Task: estimate the HSE06 result for interstitial N next to interstitial N in monoclinic HfO2 (P21/c) (charge +1, spin 1/2, about C1 symmetry, nucleus: O with 1 N at 1.38 Å and 3 Hf at 2.12 to 2.52 Å, 1.38 Å from the atom with the most spin) (remark: this charge is never the stable one).
Answer: isotropic ¹⁷O HFCC -10.9 MHz, ¹⁷O dipolar hyperfine coupling T (A∥ = a$_{iso}$ + 2T) -21.8 MHz, electric quadrupole interaction constant eQV_zz/h of O-17 -12.5 MHz, quadrupolar asymmetry parameter η$_Q$ 0.14, N↑ − N↓ in the atom's Voronoi cell 0.110 electrons and atomic s spin population ρ$_s$ (PAW sphere) 0.002 electrons